Simulation summary

rev-vdW-DF2 run on atomic nitrogen on the bare RuO2(110) surface, surface coverage 0.85 /nm² (remark: at best metastable, as a reacted form is lower in r2SCAN+rVV10) finished: shortest N_ads–Ru_surf bond distance = 1.62 angstrom